DFT results

crystal; case; method; remark; thermodynamic charge transition level ε(+1/-1) referenced to the Si₀.₇₅Ge₀.₂₅ valence band maximum [eV]
interstitial H near the interface of SiO2 on Si0.75Ge0.25(001) strained to Si; 5.6 Å into the amorphous SiO2 from interface 1, bonded to 1 O at charge +1, bonded to 1 Si at charge -1; HISS; "one site in one model; its depth differs with its charge; the same calculation in HSE06 missed its lab check"; 0.91